DFT results

Compound  Theory  Remark  Harmonic heat capacity (100 K) [J/(g K)]  Harmonic heat capacity (150 K) [J/(g K)]  Harmonic heat capacity (200 K) [J/(g K)]  Harmonic heat capacity (250 K) [J/(g K)]  Harmonic heat capacity (300 K) [J/(g K)]  Harmonic heat capacity (400 K) [J/(g K)]
amorphous tantalum gallium niobium oxide (Ga/(Ta+Ga+Nb) = 0.35, Nb/(Ta+Ga+Nb) = 0.13)  r²SCAN+rVV10  a learned potential made the glass  0.153  0.224  0.279  0.320  0.351  0.393